Relaxed structures from a DFT study of In on P's site at the In core of the 90° Shockley partial in InP (F-43m)

They can include metastable forms and reference structures, such as a clean host or a free molecule. Learned potentials proposed many of the starting structures, and made any amorphous part.

The defect in the dipole's cell (In289P287, charge +1, net moment 1 μB), relaxed in r2SCAN:
576
Lattice="20.4103 -20.5032 0.021 22.9027 20.5032 -0.0398 0 0 16.707" pbc="T T T"
In 25.905 -13.218 0.012
P 11.419 -10.687 0.01
P 25.876 -10.666 0.008
In 21.088 -9.825 0.005
In 28.274 -9.819 0.009
P 21.131 -7.264 0.007
P 28.299 -7.265 0.01
In 16.323 -6.388 0.008
In 23.54 -6.401 0.007
In 30.697 -6.424 0.028
P 30.777 -3.86 0.012
P 37.693 -3.926 -0.002
P 16.455 -3.825 0.025
P 23.684 -3.84 0.003
In 18.908 -2.982 0.013
In 26.091 -2.961 -0.003
P 3.541 -0.449 0.028
In 21.721 0.438 0.009
P 36.885 2.933 -0.012
P 22.058 2.984 0.004
P 15.021 3.136 -0.012
In 17.398 3.922 0.003
In 24.479 3.858 -0.005
P 31.883 6.348 0.034
P 24.594 6.413 -0.003
P 17.446 6.459 0.01
In 34.309 7.234 -0.015
In 19.839 7.29 -0.001
In 27.015 7.254 -0.001
P 12.646 9.805 -0.009
P 19.84 9.838 0.006
P 27.048 9.815 -0.01
In 15.042 10.637 0.036
In 22.236 10.693 -0.011
In 29.468 10.665 0.001
P 22.178 13.249 -0.02
P 29.433 13.228 -0.027
In 17.391 14.03 -0.004
In 24.581 14.098 -0.031
P 19.298 -0.441 0.055
In 14.651 0.619 0.13
In 31.867 3.77 0.11
P 15.004 13.184 0.091
In 33.181 -3.083 0.289
P 33.934 -0.613 0.898
In 12.067 0.647 1.045
P 36.007 -0.627 1.737
P 12.709 -3.736 1.947
In 12.659 -6.324 2.026
P 30.044 -0.499 2.007
In 25.371 0.441 1.998
In 40.863 0.446 2.032
P 11.45 3.024 1.993
In 6.802 3.853 2.046
In 23.227 17.51 2.04
P 22.863 20.058 2.037
P 17.637 -17.509 2.083
In 20.048 -16.651 2.088
P 19.918 -14.097 2.089
P 27.103 -14.098 2.083
In 15.031 -13.274 2.093
In 22.324 -13.245 2.091
P 15.035 -10.694 2.091
P 22.286 -10.688 2.09
P 29.451 -10.686 2.09
In 31.856 -9.888 2.093
In 10.211 -9.798 2.102
In 17.46 -9.827 2.094
In 24.684 -9.826 2.094
P 31.841 -7.352 2.097
P 17.51 -7.258 2.102
P 24.717 -7.271 2.091
P 10.221 -7.216 2.085
In 19.938 -6.408 2.097
In 27.115 -6.422 2.092
P 27.22 -3.864 2.081
P 5.191 -3.847 2.08
P 20.086 -3.847 2.105
In 36.513 -3.139 2.101
In 7.609 -2.973 2.091
In 22.512 -2.974 2.087
In 29.616 -3.039 2.096
In 15.226 -2.91 2.085
P 22.927 -0.433 2.071
In 4.784 0.416 2.094
P 4.425 2.966 2.066
P 18.478 2.98 2.104
P 25.7 2.986 2.068
In 35.548 3.713 2.075
In 20.881 3.846 2.095
In 28.157 3.814 2.073
In 13.799 3.969 2.05
P 35.51 6.308 2.063
P 20.995 6.404 2.092
P 28.237 6.38 2.081
P 13.842 6.497 2.083
In 30.673 7.22 2.127
In 9.074 7.275 2.052
In 16.251 7.278 2.1
In 23.397 7.27 2.086
P 16.245 9.821 2.12
P 23.427 9.829 2.081
P 30.699 9.798 2.089
In 18.638 10.669 2.096
In 25.837 10.681 2.076
P 18.585 13.221 2.095
P 25.795 13.242 2.062
In 20.972 14.088 2.073
In 28.209 14.096 2.059
P 20.84 16.644 2.053
In 34.222 -6.532 2.225
P 7.237 -0.425 2.169
P 15.712 -0.388 2.234
In 18.145 0.43 2.162
P 33.035 2.879 2.248
P 34.163 -3.995 2.411
In 32.349 0.413 2.647
In 11.437 -0.242 3.654
P 39.574 -0.436 4.047
In 28.821 0.424 4.04
In 37.092 0.426 3.986
P 13.853 -7.193 4.148
In 11.421 -3.054 4.074
P 26.435 -0.443 4.134
In 1.165 0.432 4.142
P 7.972 3.024 4.149
P 36.857 2.968 4.144
In 39.297 3.835 4.123
In 10.325 3.926 4.114
P 10.282 6.467 4.138
P 29.452 13.248 4.148
P 24.44 16.645 4.132
In 19.641 17.528 4.129
P 21.252 -17.521 4.172
In 23.653 -16.666 4.174
P 16.28 -14.109 4.174
P 23.518 -14.113 4.176
In 25.911 -13.257 4.172
In 18.7 -13.249 4.174
P 11.418 -10.696 4.188
P 18.676 -10.689 4.176
P 25.858 -10.706 4.178
In 28.251 -9.87 4.178
In 13.829 -9.78 4.168
In 21.089 -9.835 4.177
P 21.135 -7.276 4.178
P 28.246 -7.33 4.18
In 30.657 -6.588 4.192
In 8.97 -6.373 4.179
In 16.301 -6.365 4.183
In 23.54 -6.408 4.176
P 30.636 -4.066 4.169
P 23.679 -3.852 4.172
P 37.705 -3.897 4.202
P 8.924 -3.796 4.169
P 16.41 -3.798 4.191
In 3.942 -3.004 4.169
In 18.882 -2.971 4.185
In 26.083 -2.989 4.166
P 3.578 -0.457 4.156
P 19.312 -0.436 4.24
In 21.753 0.432 4.179
In 8.583 0.519 4.178
P 29.353 2.941 4.184
P 22.071 2.98 4.173
P 14.893 3.06 4.162
In 24.491 3.845 4.159
In 17.311 3.855 4.185
P 31.878 6.341 4.24
P 17.406 6.411 4.192
P 24.602 6.406 4.167
In 34.31 7.221 4.158
In 12.666 7.316 4.173
In 19.806 7.258 4.179
In 27.021 7.256 4.166
P 12.642 9.849 4.18
P 19.828 9.813 4.18
P 27.055 9.82 4.162
In 15.054 10.63 4.216
In 22.224 10.678 4.17
In 29.476 10.677 4.17
P 22.174 13.235 4.161
In 17.395 14.051 4.189
In 24.576 14.088 4.151
In 14.379 0.544 4.259
In 31.849 3.763 4.331
P 15.026 13.167 4.268
In 32.922 -3.121 4.49
P 32.247 -0.634 5.127
P 30.169 -0.632 5.95
P 36.124 -0.5 6.13
In 40.832 0.434 6.135
P 12.698 -3.716 6.234
In 29.577 -3.124 6.242
P 7.218 -0.413 6.18
In 4.781 0.424 6.213
In 25.34 0.455 6.247
In 11.517 0.704 6.247
P 4.434 2.973 6.236
In 28.123 3.845 6.245
In 6.808 3.871 6.242
P 35.56 6.397 6.249
In 9.08 7.282 6.232
P 25.8 13.24 6.24
In 20.978 14.101 6.246
In 28.214 14.095 6.238
P 20.84 16.659 6.22
In 23.229 17.522 6.218
P 22.866 20.072 6.173
P 17.615 -17.517 6.253
In 20.034 -16.663 6.255
P 19.909 -14.106 6.264
P 27.107 -14.083 6.264
In 22.317 -13.254 6.263
In 15.074 -13.229 6.263
P 15.052 -10.662 6.251
P 22.279 -10.696 6.267
P 29.455 -10.676 6.267
In 31.855 -9.863 6.297
In 10.215 -9.799 6.279
In 17.477 -9.815 6.261
In 24.677 -9.833 6.261
P 17.522 -7.254 6.255
P 24.704 -7.28 6.267
P 31.842 -7.325 6.305
P 10.221 -7.213 6.271
In 19.948 -6.407 6.263
In 27.104 -6.449 6.27
In 12.655 -6.317 6.255
P 20.094 -3.851 6.258
P 27.185 -3.896 6.266
P 5.2 -3.847 6.258
In 7.615 -2.96 6.254
In 22.518 -2.981 6.261
In 36.506 -3.046 6.274
In 15.211 -2.894 6.283
P 22.929 -0.441 6.26
In 18.051 0.437 6.296
P 18.472 2.978 6.268
P 25.682 2.997 6.256
P 11.452 3.218 6.295
In 20.882 3.84 6.257
In 35.642 3.838 6.274
In 13.866 3.986 6.283
P 20.996 6.401 6.264
P 28.228 6.403 6.262
P 13.852 6.513 6.268
In 30.66 7.248 6.306
In 16.259 7.292 6.287
In 23.4 7.265 6.255
P 16.252 9.832 6.307
P 23.43 9.826 6.257
P 30.695 9.819 6.266
In 18.647 10.668 6.27
In 25.841 10.677 6.251
P 18.598 13.216 6.267
In 34.235 -6.52 6.372
P 15.559 -0.341 6.373
P 33.221 2.937 6.429
P 34.188 -3.978 6.487
In 33.844 0.463 6.818
In 29.118 0.432 8.192
In 37.365 0.403 8.162
P 21.244 -17.523 8.339
In 23.642 -16.664 8.338
P 23.524 -14.105 8.346
In 25.906 -13.208 8.336
P 25.877 -10.659 8.348
In 13.842 -9.81 8.346
P 13.888 -7.236 8.319
In 16.324 -6.388 8.343
P 16.459 -3.828 8.327
In 11.287 -2.964 8.277
In 18.912 -2.981 8.346
In 26.093 -2.962 8.346
P 10.565 -0.476 8.263
P 39.754 -0.452 8.265
P 3.619 -0.429 8.327
P 19.326 -0.444 8.326
P 26.63 -0.434 8.26
In 1.169 0.427 8.307
In 21.74 0.44 8.324
P 36.886 2.934 8.34
P 7.952 3.011 8.342
P 22.066 2.987 8.347
P 29.389 2.972 8.311
In 39.301 3.85 8.315
In 24.484 3.862 8.342
P 24.597 6.417 8.349
P 10.252 6.513 8.348
In 34.309 7.237 8.343
P 27.051 9.821 8.345
In 22.242 10.699 8.346
P 29.438 13.237 8.333
P 22.186 13.257 8.337
In 24.591 14.107 8.329
P 24.461 16.665 8.308
In 19.643 17.497 8.316
P 16.285 -14.095 8.354
In 18.705 -13.239 8.354
P 11.419 -10.684 8.373
P 18.675 -10.678 8.354
In 21.09 -9.826 8.355
In 28.276 -9.814 8.351
P 21.133 -7.265 8.357
P 28.3 -7.26 8.36
In 8.949 -6.389 8.36
In 23.542 -6.402 8.356
In 30.698 -6.423 8.381
P 30.777 -3.858 8.366
P 37.695 -3.92 8.351
P 8.858 -3.828 8.357
P 23.686 -3.841 8.352
In 3.967 -2.98 8.352
In 8.185 0.45 8.365
P 15.017 3.13 8.363
In 17.394 3.918 8.367
In 10.285 3.987 8.398
P 31.884 6.35 8.39
P 17.451 6.46 8.371
In 12.661 7.298 8.363
In 19.843 7.293 8.358
In 27.018 7.259 8.352
P 12.65 9.831 8.357
P 19.846 9.843 8.361
In 15.048 10.651 8.397
In 29.471 10.672 8.355
P 15.007 13.195 8.448
In 17.395 14.037 8.351
In 31.867 3.772 8.465
In 33.181 -3.081 8.643
In 14.532 0.618 8.554
P 33.932 -0.611 9.253
In 12.086 0.621 9.951
P 36.007 -0.624 10.09
P 12.764 -3.744 10.292
In 25.376 0.444 10.344
P 17.639 -17.508 10.43
In 20.051 -16.649 10.43
P 19.921 -14.095 10.437
P 27.08 -14.045 10.426
In 15.035 -13.273 10.445
In 22.327 -13.243 10.435
P 15.038 -10.693 10.44
P 22.287 -10.686 10.44
In 17.463 -9.824 10.443
In 24.686 -9.824 10.442
P 17.511 -7.254 10.444
P 24.716 -7.268 10.444
P 10.231 -7.19 10.447
In 19.939 -6.405 10.445
In 27.113 -6.419 10.443
In 12.674 -6.323 10.384
P 27.217 -3.861 10.435
P 5.225 -3.823 10.449
P 20.085 -3.842 10.446
In 22.513 -2.971 10.435
In 15.282 -2.926 10.412
P 30.039 -0.496 10.363
P 22.932 -0.429 10.404
In 40.874 0.448 10.368
P 4.391 2.977 10.417
P 25.706 2.99 10.417
P 11.447 3.065 10.432
In 35.55 3.713 10.429
In 28.161 3.82 10.425
In 6.741 3.916 10.395
In 20.909 3.858 10.444
In 13.809 3.972 10.427
P 35.513 6.309 10.418
P 21.01 6.414 10.446
P 28.242 6.387 10.433
In 9.049 7.327 10.422
In 23.41 7.281 10.441
P 23.438 9.84 10.436
P 30.705 9.812 10.444
In 25.849 10.695 10.433
P 18.588 13.224 10.449
P 25.812 13.257 10.42
In 20.975 14.092 10.427
In 28.227 14.119 10.424
P 20.842 16.648 10.405
In 23.229 17.515 10.393
P 22.878 20.065 10.352
P 29.442 -10.644 10.45
In 31.855 -9.873 10.458
In 10.214 -9.778 10.463
P 31.841 -7.34 10.455
In 36.513 -3.135 10.454
In 29.614 -3.037 10.45
In 7.646 -2.925 10.476
P 7.215 -0.385 10.546
P 15.898 -0.431 10.461
In 4.769 0.43 10.452
In 18.277 0.433 10.458
P 18.516 2.988 10.45
P 13.85 6.501 10.456
In 30.677 7.231 10.482
In 16.257 7.283 10.459
P 16.25 9.825 10.477
In 18.642 10.673 10.451
In 34.224 -6.525 10.582
P 33.035 2.879 10.603
P 34.163 -3.989 10.766
In 32.345 0.414 11.002
P 12.396 -0.46 12.253
In 37.098 0.427 12.336
In 11.641 -2.914 12.443
P 39.583 -0.433 12.389
In 28.814 0.426 12.396
P 21.229 -17.52 12.525
In 23.624 -16.657 12.529
P 16.285 -14.107 12.526
P 23.506 -14.105 12.531
In 18.705 -13.246 12.526
In 25.895 -13.243 12.534
P 11.423 -10.692 12.541
P 18.677 -10.683 12.529
P 25.85 -10.694 12.535
In 28.24 -9.851 12.541
In 13.836 -9.784 12.521
In 21.092 -9.831 12.53
P 21.132 -7.27 12.532
P 28.241 -7.314 12.539
P 13.864 -7.2 12.503
In 30.654 -6.581 12.549
In 16.311 -6.372 12.533
In 23.539 -6.406 12.531
In 9.029 -6.251 12.537
P 30.634 -4.06 12.524
P 16.431 -3.805 12.541
P 23.672 -3.847 12.527
P 9.066 -3.64 12.534
In 3.937 -2.998 12.524
In 18.899 -2.969 12.535
In 26.078 -2.986 12.521
P 3.529 -0.455 12.491
P 26.424 -0.438 12.491
In 1.13 0.433 12.483
In 21.796 0.437 12.529
P 29.352 2.944 12.538
P 14.94 2.988 12.494
P 22.092 2.987 12.525
P 36.861 2.968 12.496
P 7.876 3.128 12.493
In 17.329 3.845 12.53
In 39.302 3.836 12.474
In 24.509 3.856 12.512
In 10.263 3.972 12.511
P 17.414 6.4 12.544
P 24.619 6.418 12.521
P 10.257 6.507 12.495
In 34.312 7.224 12.511
In 12.655 7.311 12.539
In 19.811 7.257 12.532
In 27.037 7.277 12.519
P 12.641 9.846 12.538
P 19.83 9.811 12.534
P 27.081 9.846 12.515
In 22.225 10.679 12.524
In 29.502 10.724 12.523
P 22.174 13.235 12.514
P 29.509 13.306 12.504
In 17.395 14.051 12.542
In 24.575 14.09 12.505
P 24.437 16.645 12.485
In 19.639 17.53 12.48
P 37.704 -3.897 12.555
P 19.368 -0.437 12.579
In 14.77 0.422 12.566
In 8.337 0.608 12.648
P 31.88 6.344 12.593
In 15.052 10.629 12.572
P 15.026 13.166 12.622
In 31.849 3.765 12.685
In 32.921 -3.118 12.845
P 32.244 -0.631 13.483
In 10.824 0.6 13.896
P 30.166 -0.629 14.305
P 36.129 -0.499 14.482
In 40.823 0.433 14.49
P 11.435 3.023 14.549
P 22.853 20.07 14.529
P 17.609 -17.518 14.61
In 20.027 -16.661 14.616
P 19.907 -14.103 14.621
P 27.082 -14.063 14.633
In 22.315 -13.252 14.624
In 15.079 -13.231 14.616
P 15.056 -10.664 14.606
P 22.276 -10.693 14.624
P 29.446 -10.665 14.626
In 31.85 -9.862 14.65
In 10.217 -9.784 14.626
In 17.479 -9.811 14.618
In 24.675 -9.834 14.626
P 24.701 -7.28 14.625
P 10.231 -7.196 14.619
P 17.52 -7.247 14.618
In 19.946 -6.402 14.622
In 27.1 -6.445 14.631
In 12.671 -6.323 14.612
P 5.202 -3.853 14.601
P 27.181 -3.892 14.622
P 20.089 -3.843 14.624
P 12.747 -3.739 14.619
In 29.574 -3.122 14.597
In 22.515 -2.975 14.621
In 36.506 -3.046 14.627
In 7.611 -2.926 14.592
P 6.987 -0.435 14.583
P 22.917 -0.434 14.64
In 4.62 0.422 14.607
In 25.333 0.457 14.612
P 4.38 2.979 14.6
P 18.497 2.983 14.62
P 25.682 2.999 14.615
In 20.901 3.845 14.61
In 28.124 3.849 14.6
In 35.645 3.837 14.626
In 6.745 3.893 14.609
In 13.819 3.87 14.586
P 13.836 6.424 14.602
P 21.004 6.404 14.617
P 28.231 6.408 14.616
P 35.563 6.396 14.6
In 9.059 7.296 14.591
In 16.232 7.256 14.63
In 23.407 7.267 14.607
P 23.434 9.826 14.609
P 30.7 9.828 14.618
In 18.634 10.652 14.621
In 25.845 10.677 14.602
P 18.59 13.203 14.619
P 25.801 13.237 14.59
In 20.969 14.094 14.598
In 28.214 14.096 14.584
P 20.83 16.652 14.572
In 23.217 17.519 14.568
P 31.841 -7.325 14.659
In 34.234 -6.521 14.725
In 15.251 -2.934 14.655
In 18.169 0.435 14.664
In 30.663 7.255 14.657
P 16.24 9.803 14.656
P 34.188 -3.978 14.84
P 15.727 -0.403 14.755
P 33.223 2.937 14.781
In 33.847 0.463 15.17
P 10.496 -0.506 16.19
In 29.116 0.432 16.548
In 37.366 0.401 16.519
In 11.265 -2.941 16.601
P 39.755 -0.453 16.626
P 26.627 -0.434 16.621
In 10.28 3.914 16.628
P 21.232 -17.523 16.705
In 23.63 -16.662 16.715
P 16.284 -14.096 16.711
P 23.519 -14.104 16.713
In 18.704 -13.239 16.712
P 18.673 -10.677 16.711
In 13.843 -9.815 16.701
P 13.89 -7.243 16.68
In 8.943 -6.396 16.708
P 8.845 -3.84 16.691
In 3.949 -2.991 16.689
In 1.115 0.424 16.69
In 8.158 0.393 16.666
P 7.938 2.967 16.661
P 29.388 2.971 16.666
In 39.299 3.849 16.673
P 10.256 6.454 16.666
In 12.656 7.267 16.683
P 24.445 16.654 16.654
In 19.64 17.494 16.67
